Calculated properties

[r2SCAN] In1 O4 Ta1 in Pbcn, #60: hole mass (along a) = 1.6 m_e, hole mass (along c) = 2.7 m_e, hole mass (along b) = 7.6 m_e
[r2SCAN+rVV10] Na4Ge2Te5 in P-1: hole mass (at 12° from the normal to the bc plane) = 0.89 m_e, hole mass (at 12° from [01−1]) = 1.4 m_e, hole mass (at 4° from [011]) = 9.1 m_e
[r2SCAN+rVV10] C13H15ClN2O4 in P-1, #2: hole mass (at 8° from [101]) = 2.1 m_e, hole mass (along [10−1]) = 8.6 m_e
[r2SCAN+rVV10] Li1 Rb1 S3 Te1 in Cmcm, #63: hole mass (along c) = 0.11 m_e, hole mass (along a) = 0.40 m_e, hole mass (along b) = 1.1 m_e